Computed values

Within DFT-r2SCAN, Ni at the Σ5 (210)[001] symmetric tilt grain boundary in fcc Cu (substituting for Cu 1.1 Å from the boundary plane, one solute atom per 0.86 nm²) (remark: this method missed its lab check) is found to have a segregation energy from a substitutional site in bulk Cu (negative if bound) of 0.13 eV. Ag at the Cu/TiN coincidence phase boundary with (111) planes facing each other and N-terminated TiN (solute on the most open Cu site, one per 0.66 nm², 4:3 cell match, 30° rotation, TiN strain -2.4% and -2.4%) was studied in DFT-r2SCAN (remark: not checked against measurements; an idealized interface, with no sites tried inside the TiN), where its segregation energy from a substitutional site in bulk Cu (negative if bound) equals -0.01 eV.